{"compound": "WMo₅", "space_group": "#65", "method": "PBEsol", "calculated E_gap [eV]": 0.00}
{"compound": "Mo2GeSi3", "space_group": "P4/mmm", "method": "HSE06", "calculated E_gap [eV]": 0.00}